Computed values

Calculations on the 13 O atoms (those within 4 Å of the defect) at an O vacancy (charge 0; the missing O was bonded to 1 In, 1 Ga and 1 Zn; nearest metals Ga at 1.7 Å, Zn at 1.9 Å, In at 2.4 Å, Zn at 3.0 Å and Zn at 3.5 Å) in amorphous 4:2:3 indium-gallium-zinc oxide with r²SCAN (remark: not checked against measurements; a learned potential made the glass) yield a mean O 1s binding energy shift in the initial-state approximation, relative to the same atoms without the defect of 0.03 eV.